Computed values

PET-MAD-S 1.6 (machine-learned potential) gives PdNiGeSi (Pmn2<sub>1</sub>, orthorhombic) (+2.25% shear strain between [100] and [010]) an E(ε) − E(0) of 1.782 meV atom⁻¹ and a shear stress component of 1.816 GPa.
PBEsol predicts that In<sub>2</sub>GaAlN<sub>4</sub> (Pc, monoclinic) (+0.8% biaxial strain in the (001) plane) has an E(ε) − E(0) of 1.579 meV atom⁻¹ and an average in-plane stress (tensile positive) of 2.797 GPa.
PBEsol predicts that tetragonal GeScInSe4 (#119) (-1% uniaxial strain along [001]) has an E(ε) − E(0) of 0.873 meV atom⁻¹ and a longitudinal stress in uniaxial tension (+) or compression (−) of -1.093 GPa.
PBE predicts that YSc6AlN8 (Pmm2) (+4.5% shear strain between [001] and [100]) has an E(ε) − E(0) of 8.526 meV atom⁻¹ and a shear stress component of 5.243 GPa.
PET-OMat-S (machine-learned potential) gives ZrNi<sub>4</sub>Zn (F-43m, cubic) (+0.8% biaxial strain in the (110) plane) an E(ε) − E(0) of 1.495 meV atom⁻¹ and an average in-plane stress (tensile positive) of 2.285 GPa.
MACE-MPA-0 (machine-learned potential) gives Er (Fm-3m, cubic) (-0.8% uniaxial strain along [001]) an E(ε) − E(0) of 0.276 meV atom⁻¹ and a longitudinal stress in uniaxial tension (+) or compression (−) of -0.364 GPa.
MACE-MPA-0 (machine-learned potential) predicts that MnFe<sub>2</sub>Ni<sub>9</sub> (P4/mmm, tetragonal) (+1.5% biaxial strain in the (001) plane) has an E(ε) − E(0) of 4.099 meV atom⁻¹ and an average in-plane stress (tensile positive) of 3.728 GPa.
PBEsol+D3 predicts that Zn<sub>2</sub>SeTe (P3m1, trigonal) (+3% biaxial strain in the (0001) plane, other dimensions held) has an E(ε) − E(0) of 17.49 meV atom⁻¹ and an average in-plane stress (tensile positive) of 3.375 GPa.
PET-OMat-S (machine-learned potential) predicts that PtNiTe<sub>2</sub> (P-3m1, trigonal) (+1.5% uniaxial strain along [1-100], other dimensions held) has an E(ε) − E(0) of 1.957 meV atom⁻¹ and a longitudinal stress in uniaxial tension (+) or compression (−) of 2.004 GPa.
MACE-MPA-0 (machine-learned potential) predicts that a free-standing 2D crystal of ZrMo<sub>2</sub>O<sub>8</sub> (+3.2% uniaxial strain in its plane, at right angles to a shortest lattice vector) has an E(ε) − E(0) of 4.505 meV atom⁻¹ and a uniaxial stress as force per unit width (positive for tension) of 1.647 N/m.
GFN1-xTB (tight binding) gives CSi<sub>9</sub> (Cm, monoclinic) (-3.6% uniaxial strain along [001]) an E(ε) − E(0) of 13.67 meV atom⁻¹ and a longitudinal stress in uniaxial tension (+) or compression (−) of -6.185 GPa.
r2SCAN gives Hg5SSe4 (R3m) (+2% uniaxial strain along [0001]) an E(ε) − E(0) of 2.008 meV atom⁻¹ and a longitudinal stress in uniaxial tension (+) or compression (−) of 1.146 GPa.
MACE-MPA-0 (machine-learned potential) gives InAlSb2 (Cm) (-1% uniaxial strain along [001]) an E(ε) − E(0) of 0.510 meV atom⁻¹ and a longitudinal stress in uniaxial tension (+) or compression (−) of -0.494 GPa.
SevenNet-0+D3(BJ) (machine-learned potential) predicts that ZnP<sub>2</sub>O<sub>6</sub> (C2/c, monoclinic) (+4.5% shear strain between [001] and [010]) has an E(ε) − E(0) of 3.419 meV atom⁻¹ and a shear stress component of 2.100 GPa.
PBEsol gives Ba<sub>2</sub>ZnN<sub>2</sub> (I4/mmm, tetragonal) (-1% biaxial strain in the (100) plane) an E(ε) − E(0) of 1.819 meV atom⁻¹ and an average in-plane stress (tensile positive) of -1.255 GPa.
PET-OMat-S (machine-learned potential) gives ZrTi<sub>3</sub>MoN<sub>5</sub> (R3m, rhombohedral) (-1.6% biaxial strain in the (0001) plane) an E(ε) − E(0) of 5.851 meV atom⁻¹ and an average in-plane stress (tensile positive) of -5.922 GPa.
PBE predicts that PtPd3CuAl3 (P4mm) (-1.2% biaxial strain in the (100) plane) (remark: doubtful) has an E(ε) − E(0) of 0.051 meV atom⁻¹.
GFN1-xTB (tight binding) gives alpha-GaN (+3% biaxial strain in the (0001) plane) an E(ε) − E(0) of 14.70 meV atom⁻¹ and an average in-plane stress (tensile positive) of 5.718 GPa.
SevenNet-l3i5 (machine-learned potential) predicts that ThNi<sub>2</sub>Ge<sub>2</sub> (I4/mmm, tetragonal) (+1.5% biaxial strain in the (001) plane) has an E(ε) − E(0) of 3.727 meV atom⁻¹ and an average in-plane stress (tensile positive) of 2.340 GPa.
PBE gives Nb<sub>2</sub>CN (Imma, orthorhombic) (+1% uniaxial strain along [100], other dimensions held) an E(ε) − E(0) of 1.864 meV atom⁻¹ and a longitudinal stress in uniaxial tension (+) or compression (−) of 5.225 GPa.
PET-OMAD-S (machine-learned potential) gives CdHgSTe (R3m, rhombohedral) (+1.5% biaxial strain in the (0001) plane) an E(ε) − E(0) of 3.286 meV atom⁻¹ and an average in-plane stress (tensile positive) of 1.157 GPa.
MACE-MPA-0+D3(BJ) (machine-learned potential) gives MgZn<sub>3</sub>O<sub>4</sub> (Pmm2, orthorhombic) (+1.5% biaxial strain in the (001) plane, other dimensions held) an E(ε) − E(0) of 4.706 meV atom⁻¹ and an average in-plane stress (tensile positive) of 4.002 GPa.
r2SCAN gives TlTaS<sub>3</sub> (Pnma, orthorhombic) (+2.25% uniaxial strain along [100], other dimensions held) an E(ε) − E(0) of 1.213 meV atom⁻¹ and a longitudinal stress in uniaxial tension (+) or compression (−) of 0.794 GPa.
MACE-MPA-0 (machine-learned potential) gives Ta5W5N12 (P321) (+3% shear strain between [11-20] and [1-100]) an E(ε) − E(0) of 3.045 meV atom⁻¹ and a shear stress component of 2.979 GPa.
SevenNet-0 (machine-learned potential) predicts that a free-standing 2D crystal of PbSnCl<sub>4</sub> (+4% uniaxial strain along a shortest lattice vector, other dimensions held) has an E(ε) − E(0) of 3.551 meV atom⁻¹ and a uniaxial stress as force per unit width (positive for tension) of 0.549 N/m.
GFN1-xTB (tight binding) gives Al<sub>2</sub>Ga<sub>4</sub>P<sub>3</sub>As<sub>3</sub> (P1, triclinic) (-3% uniaxial strain along [010]) an E(ε) − E(0) of 5.459 meV atom⁻¹ and a longitudinal stress in uniaxial tension (+) or compression (−) of -2.657 GPa.
PBE gives RuNiSnSi (Pmn21) (+1.6% biaxial strain in the (100) plane) (remark: doubtful) an E(ε) − E(0) of 2.926 meV atom⁻¹.
rigid-ion Morse (force field) predicts that ZrTiO4 (Pmma) (-3% biaxial strain in the (001) plane) has an E(ε) − E(0) of 29.40 meV atom⁻¹ and an average in-plane stress (tensile positive) of -12.21 GPa.
rigid-ion Morse (force field) predicts that Mg<sub>2</sub>ZnO<sub>3</sub> (P-3m1, trigonal) (-1% biaxial strain in the (0001) plane) has an E(ε) − E(0) of 1.989 meV atom⁻¹ and an average in-plane stress (tensile positive) of -2.958 GPa.
LDA predicts that 4H-ZnS (P63mc) (+1.2% biaxial strain in the (0001) plane) has an E(ε) − E(0) of 2.750 meV atom⁻¹ and an average in-plane stress (tensile positive) of 1.902 GPa.
PET-OMAD-S (machine-learned potential) predicts that CdZnSSe (P3m1) (+3.6% uniaxial strain along [0001]) has an E(ε) − E(0) of 8.607 meV atom⁻¹ and a longitudinal stress in uniaxial tension (+) or compression (−) of 3.383 GPa.
r2SCAN gives SnZrO<sub>3</sub> (R3m, rhombohedral) (-0.5% biaxial strain in the (0001) plane) an E(ε) − E(0) of 0.660 meV atom⁻¹ and an average in-plane stress (tensile positive) of -1.432 GPa.